DFT results

Compound, Symmetry, System, Theory, Remark, Defect formation energy [eV]
IrRu7Si8, #69, "neutral iridium-on-silicon antisite defect (next to 8 Ru), 32-atom cell, from the pure elements", mBEEF, doubtful: it includes the strain energy of another functional's geometry, 2.80
Mo2HfO8, -, "neutral molybdenum-site vacancy in a sheet, 33-atom cell, from the pure elements", WC, doubtful: it includes the strain energy of another functional's geometry, 11.85
TiGeO4, #18, "neutral oxygen-site vacancy (next to 1 Ge and 2 Ti), 24-atom cell, from the pure elements", MACE-MPA-0 (machine-learned potential), -, 4.45
AlCa2GeP, #11, "neutral germanium-site vacancy, 30-atom cell, from the pure elements", LDA, doubtful: it includes the strain energy of another functional's geometry, 2.34
In8AgCa2, #123, "neutral indium self-interstitial, 44-atom cell, from the pure elements", r²SCAN, doubtful, 0.01
Y3Mg8Ca, #156, "neutral carbon interstitial, 36-atom cell, from the pure elements", HSE06, doubtful: it includes the strain energy of another functional's geometry, 0.75
ordered YIn0.2Al0.8, #123, "neutral yttrium-site vacancy (site 1 of 3), 40-atom cell, from the pure elements", HSE06, doubtful: it includes the strain energy of another functional's geometry, 1.88
CrNaK2H6, #225, "neutral hydrogen-site vacancy, 30-atom cell, from the pure elements", PET-OMat-S+D3(BJ) (machine-learned potential), -, 1.11